Computed values

With N12, we obtain for monoclinic TaNb3B2C2 [Cm, #8] (remark: doubtful: the cell and its end members may not have kept one structure) an alloy formation enthalpy from the Cm parent compounds TaNb3B4 and TaNb3C4 of 345.3 meV atom⁻¹.